## Sr4CaTe5 (I4/mmm)
r2SCAN+rVV10 results
first moment of the normalized strontium partial phonon density of states: 110 cm⁻¹
first moment of the normalized calcium partial phonon density of states: 137 cm⁻¹
first moment of the normalized tellurium partial phonon density of states: 90 cm⁻¹

## LaYTe3 (Cmcm, #63)
r2SCAN+rVV10 results
first moment of the normalized lanthanum partial phonon density of states: 94 cm⁻¹
first moment of the normalized yttrium partial phonon density of states: 133 cm⁻¹
first moment of the normalized tellurium partial phonon density of states: 96 cm⁻¹

## Gd6WO12 (R-3, #148)
r2SCAN results
first moment of the normalized gadolinium partial phonon density of states: 139 cm⁻¹
first moment of the normalized tungsten partial phonon density of states: 181 cm⁻¹
first moment of the normalized oxygen partial phonon density of states: 408 cm⁻¹

## Sr4Bi6O19 (I23, #197)
r2SCAN results
first moment of the normalized strontium partial phonon density of states: 109 cm⁻¹
first moment of the normalized bismuth partial phonon density of states: 154 cm⁻¹
first moment of the normalized oxygen partial phonon density of states: 395 cm⁻¹

## Na3Mg2UTe6 (C2/m, #12)
r2SCAN+rVV10 results
first moment of the normalized sodium partial phonon density of states: 136 cm⁻¹
first moment of the normalized magnesium partial phonon density of states: 166 cm⁻¹
first moment of the normalized uranium partial phonon density of states: 97 cm⁻¹
first moment of the normalized tellurium partial phonon density of states: 90 cm⁻¹

## TiO(SO4)·H2O (P212121, #19)
r2SCAN results
first moment of the normalized titanium partial phonon density of states: 324 cm⁻¹
first moment of the normalized hydrogen partial phonon density of states: 1658 cm⁻¹
first moment of the normalized sulfur partial phonon density of states: 684 cm⁻¹
first moment of the normalized oxygen partial phonon density of states: 478 cm⁻¹

## ZnNiFeF6 (P42nm, #102)
r2SCAN+U results
first moment of the normalized zinc partial phonon density of states: 191 cm⁻¹
first moment of the normalized nickel partial phonon density of states: 234 cm⁻¹
first moment of the normalized iron partial phonon density of states: 220 cm⁻¹
first moment of the normalized fluorine partial phonon density of states: 296 cm⁻¹

## Ba2LaWO6 (C2/m, #12)
r2SCAN+U results
first moment of the normalized barium partial phonon density of states: 92 cm⁻¹
first moment of the normalized lanthanum partial phonon density of states: 149 cm⁻¹
first moment of the normalized tungsten partial phonon density of states: 179 cm⁻¹
first moment of the normalized oxygen partial phonon density of states: 350 cm⁻¹

## ordered Ba0.25Sr0.75CoO3 (P1, #1)
r2SCAN+U results
first moment of the normalized barium partial phonon density of states: 108 cm⁻¹
first moment of the normalized strontium partial phonon density of states: 115 cm⁻¹
first moment of the normalized cobalt partial phonon density of states: 351 cm⁻¹
first moment of the normalized oxygen partial phonon density of states: 423 cm⁻¹

## monoclinic NaSbS2 (C2/c)
r2SCAN results
first moment of the normalized sodium partial phonon density of states: 139 cm⁻¹
first moment of the normalized antimony partial phonon density of states: 111 cm⁻¹
first moment of the normalized sulfur partial phonon density of states: 203 cm⁻¹

## Sc6Sn2O (P-3m1)
r2SCAN results
first moment of the normalized scandium partial phonon density of states: 190 cm⁻¹
first moment of the normalized tin partial phonon density of states: 113 cm⁻¹
first moment of the normalized oxygen partial phonon density of states: 337 cm⁻¹

## UO3 (P212121)
r2SCAN results
first moment of the normalized uranium partial phonon density of states: 149 cm⁻¹
first moment of the normalized oxygen partial phonon density of states: 388 cm⁻¹